Computed values

HSE06@PBE predicts that the (100) face of orthorhombic AlYO₃ in Pnma, #62 (10.7 Å thick film) has an ionization potential of 7.57 eV.

PBEsol predicts that the (010) face of monoclinic NbTaO₅ in P2₁/m, #11 (9.6 Å thick film) has an ionization potential of 6.19 eV.

PBEsol gives the (110) surface of rock-salt ScN in Fm-3m (6.3 Å film) an ionization potential of 3.49 eV.

HSE06@PBE predicts that the (110) face of thortveitite-type In₂Ge₂O₇ (5.2 Å thick film) has an ionization potential of 8.84 eV.

HSE06@PBE gives the (100) surface of Mg2SnSiN4 in I-4 (11.8 Å film) an ionization potential of 5.85 eV.

HSE06@PBE gives a 2D form of monoclinic ordered Sb₂S₁.₅Se₁.₅ in P2/m, #10 (layer count 1) an ionization potential of 5.73 eV.

PBE gives the (112̄0) face of rhombohedral ordered Sn₀.₅Ge₀.₅Se₀.₅Te₀.₅ in R3m, #160 (6.3 Å thick film) an ionization potential of 4.47 eV.

r2SCAN+rVV10 predicts that the (112̄0) face of alpha-NaFeO2-type BiKS₂ (8.2 Å thick film) has an ionization potential of 4.60 eV.